Simulation summary

r2SCAN-D4/SMD//B3LYP-D4 gives HF-assisted hydrolysis of the Si–O bond in the SiO₂ cluster model Si(OH)F₂-OSiH₃ in aqueous solution (associative attack at 1 molar etchant, with 3 more water molecules included explicitly) (remark: this method missed its lab check; the change with temperature is unreliable) a log10 of the Eyring rate per bond in s⁻¹ (80 °C, 1 mol/L of etchant) of 4.2.